Computed values

Au1 Ni1 Sb4 (P2_1/c, no. 14) was studied in r2SCAN meta-GGA, where its plasma frequency equals 4.13 eV, its rms Fermi velocity equals 5.45 ×10⁵ m/s, its resistivity times mean free path equals 16.9 ×10⁻¹⁶ Ω m², its lowest plasma frequency equals 4.05 eV, its highest plasma frequency equals 4.27 eV and its resistivity times mean free path along best axis equals 15.8 ×10⁻¹⁶ Ω m².

Co3 Pt1 Sc2 (R-3m, no. 166) was studied in r2SCAN meta-GGA, where its plasma frequency equals 3.23 eV, its rms Fermi velocity equals 3.60 ×10⁵ m/s, its resistivity times mean free path equals 19.5 ×10⁻¹⁶ Ω m², its lowest plasma frequency equals 2.92 eV, its highest plasma frequency equals 3.38 eV and its resistivity times mean free path along best axis equals 18.4 ×10⁻¹⁶ Ω m².

Eu-123 (Ba2EuCu3O7) was studied in r2SCAN meta-GGA, where its plasma frequency equals 1.97 eV, its rms Fermi velocity equals 2.96 ×10⁵ m/s, its resistivity times mean free path equals 40.2 ×10⁻¹⁶ Ω m², its lowest plasma frequency equals 0.36 eV, its highest plasma frequency equals 2.99 eV and its resistivity times mean free path along best axis equals 18.9 ×10⁻¹⁶ Ω m².

Within r2SCAN+rVV10, Bi2 Mg1 Sc1 (R3m, no. 160) is found to have a plasma frequency of 4.26 eV, a rms Fermi velocity of 6.20 ×10⁵ m/s, a resistivity times mean free path of 19.4 ×10⁻¹⁶ Ω m², a lowest plasma frequency of 3.40 eV, a highest plasma frequency of 5.59 eV and a resistivity times mean free path along best axis of 12.5 ×10⁻¹⁶ Ω m².